Crystal & System & Theory & Remark & Lasting ΔE: relaxed slab with Cl and whatever it lost, at rest, minus pristine slab and free Cl [eV] \\
\hline
initially clean buckled-dimer Si(100)-p(2×2) with 13.5 F atoms added per nm² & one impact of a neutral 5 eV Cl atom, 0° incidence (along the normal), aimed 0.1 Å from the top Si atom, passing an F 0.8 Å above the top at 1.30 Å and another F 0.6 Å above the top at 1.50 Å, slab temperature 0 K & PBEsol on r2SCAN geometries & not checked against measurements; one trajectory, not a mean & -2.34 \\